We ran r2SCAN+rVV10 on rescaled rev-vdW-DF2 geometries on subsurface interstitial O under the Si-terminated tetragonal MoSi2(112) surface (the most weakly bound atom of an adsorbed layer of 9.7 O atoms/nm² (8 per cell), with the others left on the surface, most stable site up to 2.15 Å deep) (remark: the same calculation in rev-vdW-DF2 missed its lab check on pure metals; the layer reconstructs the surface, and other reconstructions may be lower; a whole plane shifted sideways, so it may depend on the slab's size; metastable, as a structure with a displaced host atom lies over 1 eV lower; reference state: metastable, as a structure with another adatom moved lies lower) and found that its relative energy vs. surface O is 1.10 eV.